Relaxed structures from a DFT study of interstitial F at the Sb core of the 30° Shockley partial in GaSb (F-43m)

They can include metastable forms and reference structures, such as a clean host or a free molecule. Learned potentials proposed many of the starting structures, and made any amorphous part.

The defect in the dipole's cell (FGa288Sb288), relaxed in r2SCAN:
577
Lattice="23.1983 -21.2788 1.0439 21.9976 21.2788 -0.9209 0 0 17.3492" pbc="T T T"
Sb 13.517 10.176 -0.387
Ga 31.079 11.07 -0.313
Sb 18.605 6.634 -0.198
Sb 26.132 6.624 -0.165
Ga 21.115 7.509 -0.164
Ga 28.627 7.505 -0.222
Sb 21.087 10.166 -0.178
Sb 28.595 10.157 -0.228
Ga 16.042 11.049 -0.25
Ga 23.594 11.046 -0.173
Sb 16.07 13.715 -0.219
Ga 26.096 14.59 -0.167
Sb 23.711 3.083 -0.079
Ga 18.671 3.979 -0.126
Ga 26.204 3.97 -0.105
Sb 23.595 13.704 -0.135
Ga 18.592 14.592 -0.147
Sb 26.124 17.246 -0.085
Sb 18.658 17.252 -0.055
Ga 23.835 0.429 0.05
Ga 21.179 18.151 -0.03
Sb 14.016 -0.484 0.149
Ga 16.46 0.443 0.056
Ga 14.035 -3.148 0.302
Ga 29.068 -3.098 0.266
Sb 31.694 -7.505 0.436
Sb 34.228 -3.88 0.435
Ga 11.615 -6.827 0.495
Ga 34.212 -6.566 0.537
Sb 11.625 -4.216 0.508
Sb 9.082 -7.578 0.64
Ga 6.613 -3.123 0.772
Ga 36.774 -3.04 0.93
Sb 6.653 -0.45 0.949
Ga 4.216 0.475 1.047
Sb 44.584 -0.46 1.179
Ga 42.112 0.446 1.248
Sb 4.572 3.117 1.312
Sb 36.935 -0.395 1.412
Ga 7.135 3.974 1.394
Sb 7.185 6.64 1.488
Ga 37.319 4.054 1.625
Sb 37.358 6.692 1.662
Ga 9.721 7.495 1.696
Sb 12.364 3.039 1.833
Sb 34.834 3.217 1.829
Ga 32.364 7.564 1.8
Sb 32.345 10.202 1.826
Ga 12.257 11.094 1.754
Sb 14.812 6.631 1.863
Sb 29.889 6.634 1.937
Sb 17.312 10.174 1.933
Ga 27.344 11.041 1.949
Sb 10.367 -0.677 2.041
Ga 14.869 3.97 1.951
Ga 29.95 3.978 2.007
Sb 22.376 6.625 2.014
Ga 17.329 7.513 1.956
Ga 24.877 7.505 2.004
Sb 24.845 10.159 1.992
Ga 19.827 11.051 1.987
Sb 19.841 13.71 2.026
Sb 27.337 13.692 1.983
Ga 22.351 14.595 2.043
Sb 32.521 -0.438 2.133
Sb 19.946 3.09 2.066
Sb 27.465 3.087 2.067
Ga 22.446 3.97 2.077
Sb 22.402 17.252 2.134
Ga 24.909 18.151 2.11
Sb 25.133 -0.456 2.213
Ga 20.111 0.44 2.236
Ga 27.625 0.433 2.17
Sb 17.631 -0.453 2.275
Ga 12.736 0.431 2.267
Sb 20.263 -18.168 2.385
Ga 22.768 -17.268 2.35
Sb 22.837 -14.612 2.434
Ga 25.349 -13.727 2.445
Ga 22.834 -6.643 2.442
Sb 22.773 -3.988 2.372
Ga 17.758 -3.108 2.392
Ga 25.275 -3.109 2.377
Ga 17.853 -13.71 2.498
Sb 17.857 -11.06 2.523
Sb 25.373 -11.068 2.477
Ga 20.356 -10.178 2.476
Ga 27.889 -10.191 2.526
Sb 20.333 -7.524 2.458
Sb 27.881 -7.53 2.497
Ga 15.321 -6.664 2.532
Sb 15.278 -4.01 2.477
Sb 30.354 -3.981 2.479
Ga 32.864 -3.056 2.532
Ga 30.396 -6.642 2.579
Ga 10.346 -3.263 2.622
Sb 32.944 -11.102 2.688
Ga 12.858 -10.234 2.654
Sb 12.847 -7.598 2.677
Sb 35.478 -7.504 2.741
Ga 34.81 0.705 2.665
Ga 7.832 -6.703 2.828
Sb 7.845 -4.061 2.889
Ga 38.01 -6.657 2.982
Ga 8.113 0.427 3.037
Sb 38.065 -3.995 3.073
Ga 40.613 -3.13 3.166
Sb 3.029 -0.458 3.211
Ga 0.562 0.454 3.281
Sb 40.887 -0.474 3.404
Ga 38.42 0.391 3.511
Sb 8.443 3.049 3.548
Sb 38.541 3.083 3.738
Ga 11.007 3.876 3.929
Sb 10.998 6.569 3.896
Ga 36.116 7.559 3.851
Ga 33.629 4.171 3.989
Sb 33.593 6.778 3.982
Ga 13.516 7.498 4.005
Sb 13.518 10.178 3.951
Ga 31.097 11.059 4.02
Sb 18.601 6.63 4.14
Ga 28.637 7.518 4.111
Sb 28.601 10.168 4.107
Ga 16.04 11.058 4.09
Sb 16.06 13.726 4.123
Sb 16.158 3.085 4.161
Sb 31.211 3.09 4.16
Ga 18.667 3.972 4.214
Ga 26.206 3.969 4.23
Sb 26.143 6.625 4.17
Ga 21.111 7.508 4.174
Sb 21.089 10.166 4.158
Ga 23.595 11.049 4.163
Sb 23.605 13.708 4.199
Ga 18.584 14.595 4.198
Ga 26.109 14.597 4.168
Sb 26.162 17.255 4.246
Ga 31.279 0.408 4.312
Sb 23.714 3.086 4.257
Sb 18.64 17.254 4.297
Ga 21.159 18.15 4.316
Sb 21.394 -0.451 4.399
Sb 28.809 -0.457 4.394
Ga 16.321 0.435 4.409
Ga 23.88 0.434 4.375
Sb 24 -18.163 4.514
Ga 26.525 -17.264 4.53
Ga 21.511 -3.104 4.53
Sb 13.838 -0.476 4.518
Ga 19.023 -17.273 4.572
Sb 19.088 -14.615 4.649
Sb 26.599 -14.607 4.618
Ga 21.588 -13.726 4.611
Sb 21.604 -11.068 4.643
Ga 24.11 -10.186 4.642
Sb 24.092 -7.529 4.622
Ga 19.078 -6.645 4.628
Sb 19.02 -3.992 4.562
Sb 26.546 -3.997 4.57
Ga 14.012 -3.129 4.64
Ga 29.053 -3.102 4.611
Ga 29.127 -13.734 4.689
Sb 29.161 -11.067 4.708
Ga 16.608 -10.181 4.702
Sb 16.585 -7.532 4.691
Ga 26.603 -6.653 4.65
Sb 14.122 -11.087 4.798
Ga 31.686 -10.184 4.83
Sb 31.7 -7.505 4.772
Ga 11.569 -6.673 4.828
Sb 11.54 -4.023 4.839
Sb 34.247 -3.883 4.769
Ga 34.22 -6.569 4.871
Sb 9.081 -7.574 4.975
Ga 6.671 -3.124 5.103
F 10.107 -0.62 5.082
Ga 36.816 -3.084 5.247
Sb 6.852 -0.46 5.217
Ga 34.898 0.699 5.179
Ga 4.375 0.45 5.337
Sb 44.507 -0.459 5.557
Ga 42.03 0.446 5.64
Sb 4.593 3.107 5.637
Sb 37.181 -0.466 5.696
Ga 7.149 3.961 5.71
Sb 7.195 6.631 5.812
Ga 37.346 4.059 5.921
Sb 37.368 6.695 5.996
Ga 9.727 7.49 6.027
Sb 34.876 3.197 6.079
Ga 12.257 11.094 6.092
Sb 12.343 3.04 6.189
Sb 14.807 6.626 6.205
Ga 32.357 7.578 6.185
Sb 32.343 10.214 6.185
Ga 14.858 3.963 6.293
Ga 29.941 3.985 6.306
Sb 22.377 6.624 6.349
Sb 29.883 6.641 6.276
Ga 17.325 7.51 6.293
Ga 24.878 7.503 6.337
Sb 17.312 10.171 6.267
Sb 24.843 10.157 6.328
Ga 19.828 11.047 6.323
Ga 27.342 11.035 6.288
Sb 27.33 13.684 6.324
Sb 32.747 -0.381 6.414
Sb 19.948 3.09 6.403
Sb 27.458 3.088 6.407
Ga 22.447 3.969 6.415
Sb 19.847 13.706 6.359
Ga 22.357 14.594 6.376
Ga 24.922 18.156 6.432
Ga 20.12 0.439 6.543
Sb 22.415 17.252 6.46
Sb 17.641 -0.453 6.564
Sb 25.098 -0.458 6.579
Ga 27.576 0.433 6.552
Sb 20.249 -18.167 6.729
Ga 22.758 -17.267 6.694
Sb 22.768 -3.989 6.715
Ga 17.755 -3.106 6.72
Ga 25.269 -3.11 6.718
Ga 12.662 0.442 6.723
Sb 22.832 -14.61 6.774
Ga 17.859 -13.705 6.83
Ga 25.344 -13.721 6.786
Sb 25.374 -11.062 6.814
Ga 20.356 -10.176 6.817
Sb 20.329 -7.523 6.802
Sb 27.891 -7.52 6.833
Ga 22.831 -6.644 6.785
Sb 15.274 -4.007 6.802
Sb 30.378 -3.96 6.81
Sb 17.858 -11.056 6.864
Ga 27.893 -10.183 6.864
Ga 15.321 -6.66 6.861
Ga 30.41 -6.626 6.911
Ga 32.893 -3.018 6.854
Sb 32.946 -11.106 7.024
Ga 12.854 -10.219 6.967
Sb 12.84 -7.581 6.961
Sb 35.473 -7.504 7.083
Ga 10.332 -3.298 7.106
Ga 7.822 -6.716 7.166
Sb 10.293 -0.667 7.156
Ga 38.002 -6.654 7.334
Sb 7.825 -4.079 7.254
Sb 38.045 -3.989 7.441
Ga 40.588 -3.118 7.518
Sb 3.091 -0.453 7.487
Ga 7.942 0.461 7.501
Ga 0.623 0.454 7.573
Sb 40.765 -0.454 7.802
Ga 38.278 0.48 7.949
Sb 8.408 3.073 7.904
Sb 38.512 3.139 8.089
Sb 10.989 6.57 8.237
Ga 36.113 7.565 8.185
Ga 10.992 3.878 8.286
Ga 33.644 4.009 8.3
Sb 33.628 6.666 8.307
Ga 13.509 7.497 8.344
Sb 13.518 10.176 8.288
Sb 28.597 10.161 8.446
Ga 16.042 11.05 8.426
Ga 31.08 11.077 8.36
Sb 16.168 3.085 8.499
Sb 31.178 3.119 8.486
Ga 18.668 3.98 8.55
Sb 18.605 6.635 8.477
Sb 26.132 6.625 8.51
Ga 21.115 7.51 8.511
Ga 28.627 7.508 8.453
Sb 21.088 10.167 8.497
Ga 23.594 11.048 8.501
Sb 16.071 13.715 8.456
Sb 23.598 13.705 8.539
Ga 18.593 14.593 8.529
Ga 26.099 14.593 8.506
Ga 31.407 0.476 8.556
Sb 23.71 3.084 8.597
Ga 26.203 3.971 8.57
Sb 26.133 17.249 8.586
Sb 18.66 17.252 8.62
Ga 21.182 18.151 8.645
Sb 21.341 -0.451 8.749
Sb 28.914 -0.448 8.691
Ga 16.433 0.441 8.735
Ga 23.83 0.43 8.728
Sb 24.013 -18.163 8.843
Ga 19.019 -17.269 8.918
Ga 26.537 -17.267 8.855
Sb 26.606 -14.61 8.948
Sb 19.002 -3.987 8.903
Sb 26.557 -3.988 8.904
Ga 21.496 -3.104 8.87
Ga 29.068 -3.098 8.941
Sb 13.984 -0.466 8.852
Sb 19.083 -14.611 8.989
Ga 21.586 -13.725 8.951
Ga 29.135 -13.743 9.018
Sb 21.608 -11.067 8.98
Sb 29.163 -11.074 9.042
Ga 16.596 -10.183 9.041
Ga 24.114 -10.183 8.98
Sb 16.567 -7.531 9.031
Sb 24.1 -7.525 8.958
Ga 19.063 -6.642 8.968
Ga 26.611 -6.646 8.985
Ga 14.023 -3.128 8.971
Sb 14.099 -11.066 9.135
Sb 31.695 -7.507 9.11
Sb 34.228 -3.881 9.11
Ga 31.685 -10.186 9.164
Ga 11.611 -6.786 9.169
Ga 34.212 -6.567 9.211
Sb 11.608 -4.172 9.207
Sb 9.085 -7.57 9.312
Ga 6.626 -3.122 9.449
Ga 36.774 -3.04 9.605
Sb 6.692 -0.452 9.642
Ga 4.247 0.467 9.709
Sb 44.59 -0.46 9.862
Ga 42.117 0.444 9.928
Sb 4.576 3.113 9.982
Sb 36.935 -0.395 10.087
Ga 7.136 3.975 10.063
Sb 7.186 6.64 10.161
Ga 37.32 4.054 10.299
Sb 37.359 6.692 10.336
Ga 9.723 7.494 10.368
Ga 12.258 11.093 10.429
Sb 10.286 -0.655 10.495
Sb 12.355 3.019 10.517
Sb 34.834 3.218 10.503
Sb 14.809 6.627 10.538
Ga 32.364 7.569 10.474
Sb 32.344 10.207 10.5
Ga 14.854 3.963 10.625
Sb 29.89 6.636 10.612
Ga 17.325 7.511 10.63
Sb 17.311 10.173 10.608
Ga 27.344 11.043 10.623
Sb 19.941 3.09 10.742
Sb 27.465 3.088 10.741
Ga 29.95 3.98 10.681
Sb 22.375 6.624 10.689
Ga 24.876 7.505 10.679
Sb 24.845 10.16 10.667
Ga 19.826 11.051 10.662
Sb 19.843 13.71 10.701
Sb 27.338 13.694 10.656
Ga 22.353 14.596 10.718
Sb 32.522 -0.439 10.807
Ga 27.625 0.433 10.844
Ga 22.443 3.969 10.753
Sb 22.408 17.254 10.808
Ga 24.917 18.153 10.782
Sb 25.134 -0.455 10.887
Ga 20.09 0.439 10.916
Ga 22.77 -17.269 11.025
Sb 22.772 -3.988 11.046
Sb 17.603 -0.449 10.96
Ga 12.622 0.389 10.961
Sb 20.265 -18.169 11.06
Sb 22.839 -14.613 11.109
Ga 25.351 -13.728 11.12
Sb 20.332 -7.524 11.132
Ga 22.834 -6.643 11.117
Ga 17.746 -3.104 11.07
Ga 25.275 -3.109 11.051
Ga 17.853 -13.709 11.172
Sb 17.857 -11.059 11.197
Sb 25.374 -11.069 11.151
Ga 20.356 -10.177 11.15
Ga 27.89 -10.191 11.198
Sb 27.881 -7.531 11.171
Ga 15.312 -6.652 11.209
Sb 15.263 -3.999 11.152
Sb 30.355 -3.982 11.153
Ga 32.864 -3.056 11.206
Ga 12.851 -10.21 11.333
Ga 30.396 -6.643 11.252
Ga 10.326 -3.151 11.31
Ga 34.81 0.705 11.339
Sb 32.944 -11.103 11.362
Sb 12.831 -7.568 11.359
Sb 35.478 -7.505 11.415
Ga 7.833 -6.701 11.5
Sb 7.856 -4.062 11.566
Ga 38.01 -6.657 11.657
Sb 38.066 -3.995 11.747
Ga 8.194 0.417 11.726
Ga 40.614 -3.13 11.84
Sb 3.063 -0.457 11.885
Ga 0.588 0.452 11.959
Sb 40.886 -0.475 12.08
Ga 38.419 0.391 12.187
Sb 8.432 3.054 12.225
Sb 38.542 3.082 12.412
Ga 36.115 7.562 12.522
Ga 10.993 3.881 12.597
Sb 10.997 6.572 12.572
Sb 13.519 10.177 12.626
Ga 33.629 4.172 12.663
Sb 33.593 6.779 12.655
Ga 13.515 7.497 12.68
Ga 31.097 11.06 12.695
Sb 16.147 3.083 12.835
Sb 31.212 3.091 12.834
Sb 18.597 6.626 12.815
Sb 26.143 6.625 12.844
Ga 21.108 7.506 12.849
Ga 28.637 7.519 12.786
Sb 21.087 10.164 12.832
Sb 28.601 10.17 12.782
Ga 23.594 11.049 12.838
Ga 16.04 11.058 12.764
Sb 16.061 13.725 12.798
Ga 26.111 14.597 12.843
Sb 23.714 3.086 12.931
Ga 18.66 3.968 12.89
Ga 26.206 3.969 12.905
Sb 23.606 13.707 12.874
Ga 18.585 14.595 12.873
Sb 26.16 17.256 12.923
Ga 23.879 0.433 13.047
Ga 31.28 0.408 12.986
Sb 18.642 17.254 12.971
Ga 21.162 18.15 12.989
Sb 21.392 -0.451 13.07
Sb 28.81 -0.457 13.067
Ga 16.278 0.435 13.1
Sb 24.005 -18.163 13.188
Ga 19.024 -17.274 13.246
Ga 26.53 -17.267 13.201
Sb 19.017 -3.992 13.234
Sb 26.547 -3.997 13.243
Ga 21.509 -3.105 13.204
Sb 13.779 -0.478 13.214
Sb 19.089 -14.616 13.322
Sb 26.602 -14.609 13.292
Ga 21.589 -13.727 13.285
Sb 21.605 -11.068 13.316
Ga 24.111 -10.186 13.316
Sb 24.093 -7.529 13.295
Ga 26.604 -6.654 13.324
Ga 19.077 -6.645 13.301
Ga 14.001 -3.123 13.323
Ga 29.053 -3.103 13.285
Ga 29.128 -13.73 13.36
Sb 29.161 -11.065 13.382
Ga 16.608 -10.179 13.375
Sb 16.583 -7.53 13.361
Sb 31.7 -7.505 13.446
Sb 34.247 -3.883 13.444
Sb 14.121 -11.083 13.467
Ga 31.687 -10.183 13.503
Ga 11.549 -6.637 13.516
Ga 34.22 -6.569 13.545
Sb 11.511 -3.971 13.528
Sb 9.076 -7.572 13.651
Ga 6.672 -3.139 13.776
Ga 36.816 -3.084 13.921
Sb 6.91 -0.474 13.901
Ga 34.897 0.699 13.852
Ga 4.418 0.45 14.017
Sb 44.514 -0.459 14.226
Ga 42.034 0.446 14.311
Sb 4.599 3.109 14.312
Sb 37.179 -0.466 14.37
Ga 7.146 3.978 14.379
Sb 7.194 6.642 14.487
Ga 37.346 4.058 14.593
Sb 37.368 6.694 14.666
Ga 9.727 7.497 14.701
Sb 34.876 3.197 14.753
Ga 12.257 11.096 14.766
Sb 12.317 3.018 14.863
Sb 14.798 6.613 14.88
Ga 32.357 7.576 14.859
Sb 17.308 10.165 14.942
Sb 32.342 10.212 14.86
Ga 14.841 3.944 14.968
Ga 29.941 3.985 14.98
Sb 22.377 6.624 15.023
Sb 29.883 6.64 14.95
Ga 17.318 7.502 14.968
Ga 24.878 7.503 15.011
Sb 24.843 10.157 15.002
Ga 19.825 11.043 14.998
Ga 27.342 11.035 14.963
Sb 19.846 13.703 15.034
Sb 27.33 13.686 15.001
Sb 32.747 -0.381 15.089
Sb 19.948 3.089 15.076
Sb 27.459 3.087 15.081
Ga 22.447 3.969 15.089
Ga 22.356 14.593 15.05
Sb 22.413 17.252 15.135
Ga 24.92 18.156 15.108
Sb 17.642 -0.457 15.23
Ga 20.121 0.438 15.213
Ga 27.578 0.433 15.225
Sb 25.1 -0.459 15.25
Sb 20.251 -18.167 15.403
Ga 22.761 -17.268 15.367
Sb 22.833 -14.611 15.448
Sb 22.769 -3.99 15.387
Ga 17.756 -3.11 15.394
Ga 25.271 -3.111 15.391
Ga 12.562 0.408 15.437
Ga 17.86 -13.706 15.503
Ga 25.346 -13.721 15.459
Sb 17.859 -11.057 15.535
Sb 25.375 -11.062 15.489
Ga 20.357 -10.177 15.49
Ga 27.893 -10.183 15.539
Sb 20.331 -7.524 15.473
Sb 27.891 -7.52 15.508
Ga 15.322 -6.665 15.535
Ga 22.832 -6.645 15.458
Sb 15.276 -4.013 15.474
Sb 30.378 -3.96 15.485
Ga 32.893 -3.017 15.528
Ga 12.853 -10.221 15.635
Sb 12.839 -7.582 15.625
Ga 30.41 -6.626 15.586
Sb 32.946 -11.101 15.699
Sb 35.473 -7.503 15.757
Ga 7.824 -6.718 15.844
Ga 10.315 -3.254 15.813
Sb 7.822 -4.08 15.935
Ga 38.002 -6.653 16.008
Sb 38.046 -3.989 16.115
Ga 40.588 -3.118 16.191
Sb 3.101 -0.452 16.156
Ga 0.628 0.454 16.242
Ga 7.942 0.463 16.186
Sb 10.297 -0.671 16.459
Sb 40.763 -0.453 16.471
Ga 38.277 0.482 16.621
Sb 8.395 3.079 16.573
Sb 38.512 3.14 16.763
Sb 10.986 6.576 16.912
Ga 36.115 7.559 16.855
Ga 10.978 3.887 16.951
Ga 33.644 4.008 16.975
Sb 33.628 6.664 16.981
Ga 13.509 7.496 17.018
Ga 31.406 0.475 17.231
Sb 16.17 3.083 17.17
Sb 31.178 3.119 17.16
Sb 21.349 -0.453 17.417
Sb 28.913 -0.448 17.365
Sb 24.014 -18.162 17.518
Ga 26.538 -17.267 17.53
Ga 21.5 -3.106 17.542
Ga 19.019 -17.269 17.591
Sb 26.606 -14.609 17.622
Ga 21.585 -13.725 17.625
Sb 24.1 -7.525 17.632
Ga 19.067 -6.646 17.64
Sb 19.008 -3.991 17.573
Sb 26.557 -3.988 17.578
Sb 19.083 -14.611 17.663
Ga 29.134 -13.74 17.695
Sb 21.607 -11.067 17.654
Sb 29.162 -11.072 17.719
Ga 16.599 -10.188 17.713
Ga 24.114 -10.183 17.654
Sb 16.572 -7.537 17.702
Ga 26.611 -6.646 17.66
Sb 14.102 -11.073 17.801
Ga 31.685 -10.184 17.84
